DFT results

At the HSE06 level, the (B_C + O_i) complex in 4H-silicon carbide [P63mc] (4H polytype, charge 0, spin 1/2, on the hexagonal site of C, about Cs symmetry, nucleus: Si with 3 C at 1.87 to 1.89 Å and 1 B at 1.89 Å, 1.89 Å from the atom with the most spin, mean of 2 alike) (remark: this charge is never the stable one; the isotropic part lacks core polarization) shows a Si-29 contact hyperfine constant of 19.8 MHz and an anisotropic ²⁹Si hyperfine constant b (A∥ = a + 2b) of 1.13 MHz.

According to HSE06, Au on Si's site next to interstitial C in diamond cubic Si [Fd-3m] (charge -2, spin 1/2, about Cs symmetry, nucleus: Si with 1 C at 1.82 Å, 3 Si at 2.34 to 2.49 Å and 1 Au at 2.52 Å, 1.82 Å from the atom with the most spin) (remark: the isotropic part lacks core polarization) has a Si-29 contact hyperfine constant of 29.5 MHz and an anisotropic ²⁹Si hyperfine constant b (A∥ = a + 2b) of -0.82 MHz.

According to PBEsol on HSE06 geometries, P_Si in β-silicon nitride [P63/m] (charge -2, spin 1/2, about C1 symmetry, nucleus: Si with 4 N at 1.73 to 1.74 Å, 5.55 Å from the atom with the most spin) (remark: this charge is never the stable one; the isotropic part lacks core polarization) has a Si-29 contact hyperfine constant of -8.88 MHz and an anisotropic ²⁹Si hyperfine constant b (A∥ = a + 2b) of -0.20 MHz.

According to PBEsol on HSE06 geometries, B on Si's site in α-quartz SiO2 [P3221] (charge +1, spin 1, about C2 symmetry, nucleus: Si with 4 O at 1.60 to 1.66 Å, 3.55 Å from the atom with the most spin, mean of 2 alike) (remark: a lower, rearranged state exists; HSE06, which gave the structure, may spread the hole too far; the isotropic part lacks core polarization) has a Si-29 contact hyperfine constant of 1.31 MHz and an anisotropic ²⁹Si hyperfine constant b (A∥ = a + 2b) of -0.60 MHz.